At the RPBE//rev-vdW-DF2 level, the splitting of surface-bound C6H6 into surface-bound cyclo[CCHCHCHCHCH] and one H adatom on the (10-15) face of ruthenium (remark: not checked against measurements) shows a reaction energy (each species adsorbed separately) of 0.03 eV.

According to r²SCAN+rVV10//rev-vdW-DF2, AlBr* dissociation to Al* and Br* on the Mo(321) surface (remark: this method puts whole depositions too far uphill) has a reaction energy (each species adsorbed separately) of -0.44 eV.

At the r²SCAN+rVV10 level, the reaction O-Ta(NMe2)4* + H → O-Ta(NMe2)3* + HNMe2 (ligand's removal by a hydrogen atom; following O-H* + Ta(NMe2)5 → O-Ta(NMe2)4* + HNMe2; the grafted Ta is bonded to one O of the surface) on α-cristobalite SiO2(101) with 4.9 single silanols per nm² (1.63 nm² cell) (remark: not checked against measurements) shows a reaction energy (from the separated reactants to the separated products, at the best site found) of -0.91 eV.